{"compound": "CH₃CHC* dissociation to CH₂CHC* + H* at the (100) surface of iridium", "method": "harmonic transition-state theory on optB88-vdW//rev-vdW-DF2", "remark": "the same calculation in rev-vdW-DF2 missed its lab check on barriers", "200 °C forward rate constant, log10(k/s⁻¹)": 6.1, "300 °C forward rate constant, log10(k/s⁻¹)": 7.2, "400 °C forward rate constant, log10(k/s⁻¹)": 8.0, "log10 of the reverse rate constant in s⁻¹ at 300 °C, per site at unit coverages": 5.1}